Computed values

crystal  case  method  remark  binding energy E<sub>b</sub> of the ruthenium 3d5/2 level with respect to the Fermi energy after calibration to one experimental line [eV]  binding energy offset of the ruthenium 3d5/2 photoemission peak from the substrate's own peak [eV]  Ru 3d5/2 initial-state shift vs. the substrate line [eV]  Ru 3d5/2 XPS shift due to final-state effects, measured from the substrate's own peak [eV]
pristine Ru(0001)  surface Ru atom (bonded to 9 Ru, and to Cl of the adsorbate; level with the adsorbate-free surface's top heavy atom; one of 4 alike) beside reacted SiMe2Cl2 (split into C2H6ClSi (on Ru) and Cl (on Ru)), surface coverage 0.99 nm⁻²  r²SCAN ΔSCF on r²SCAN+rVV10 geometries  its lab check passed, but had no case like this; other products may be lower  279.71  -0.28  -0.23  -0.05